First-principles data

Compound; Space group; Case; Theory; Remark; Result
gaseous CH3CN; -; 10 Pa in 100 Pa N₂; unimolecular rate theory on r2SCAN-D4//PBE0-D3(BJ); "the same calculation in ωB97M-V missed its lab check on main-group rates; faster routes may be missing"; "log k upper limit (base 10, k in s⁻¹) for total one-step unimolecular decomposition at 100 °C -36.8; log k upper limit (base 10, k in s⁻¹) for total one-step unimolecular decomposition at 200 °C -26.0; log k upper limit (base 10, k in s⁻¹) for total one-step unimolecular decomposition at 300 °C -19.0; log k upper limit (base 10, k in s⁻¹) for total one-step unimolecular decomposition at 400 °C -14.2"
the aqueous cleavage of the Si-H bond of SiH2F-H by OH⁻; -; 3 further explicit waters, etchant at 1 mol/L, associative path; ωB97M-V/C-PCM//B3LYP-D4; this method missed its lab check; "free energy of the pre-reaction complex with respect to the isolated reactants at 25 °C 38.0 kJ mol⁻¹; free energy ΔG of the reaction intermediate referenced to infinitely separated reactants (adduct, 25 °C) -29.2 kJ mol⁻¹; Gibbs free energy of TS2 (Si–H cleavage and 2 H transfers) relative to the separated reactants at 25 °C 28.6 kJ mol⁻¹; ΔG(separated reactants → product complex) at 25 °C -109.2 kJ mol⁻¹"
amorphous phase of In-Ga-Zn-O with 1:1:2 cation stoichiometry; -; "O atom (neighbours Zn at 1.95 Å (which has 4 O), Zn at 1.98 Å (5 O), In at 2.16 Å (6 O), Zn at 2.17 Å (5 O); H at 2.28 Å; 2.28 Å from the defect) at interstitial H (charge 0; as H on metal; nearest metals Zn at 1.7 Å, Zn at 2.3 Å, In at 2.7 Å, Ga at 2.7 Å and Zn at 3.0 Å)"; LAK on r2SCAN geometries; "a learned potential made the glass; this form is never the stable one in HSE06"; "integrated s spin density within the atom's PAW sphere 0.006 electrons; p-projected spin density integrated over the atomic PAW sphere 0.162 electrons"
2H-MoSe₂ (P63/mmc) with 12.5% of the Mo atoms replaced by Ta (2.0×10²¹ cm⁻³); -; layered bulk, periodic dopants (q = 0), undoped r2SCAN+rVV10 cell, w/o SOC; r2SCAN on r2SCAN+rVV10 geometries; "the same calculation in HSE06 missed its lab check; the sampled k-points may miss some valleys"; "hole optical mass 1.03 m_e; bare plasma frequency ωp 1.64 eV"
O₃ adsorbed on the clean anatase TiO₂(101) surface; -; molecular adsorbate, areal density 0.86 nm⁻²; HSE06-D3//r2SCAN+rVV10; -; E_ads (negative for stable adsorption) -0.43 eV
AlTi₂N; P6₃/mmc; molybdenum replacing aluminum; RPBE on r2SCAN geometries; not checked against measurements; solution energy of Mo relative to bulk Mo and bulk Al 1.33 eV
bixbyite-structure In₂O₃(111) fluorinated to 3.4 F per nm²; -; reaction In(PMe3)* + 3 F* → In vacancy + InF3(PMe3)(g) at a top In atom (originally bonded to 3 O and 3 F), periodic surface cell, 1.78 nm² in area; HSE06-D3(BJ)//r2SCAN+rVV10; "not checked against measurements; a state may be metastable"; etch product desorption energy 5.87 eV
ordered Ge₀.₂₅Si₀.₇₅; P-4m2; silver replacing germanium, ordered alloy, at the chemical-potential limit that minimizes the defect formation energy, μ_Ag = 0 eV and μ_Ge = 0 eV referenced to the elements; r2SCAN with HSE06 band edges; not checked against measurements; "E_f(q = 0, EF = E_VBM) 2.70 eV; E_f(q = -1, EF = E_VBM) 3.33 eV; energy of defect formation with the Fermi level at the gap centre 2.70 eV"